At the SevenNet-l3i5 (machine-learned potential) level, cubic perovskite BaNpO3 shows an incompressibility of 119 GPa.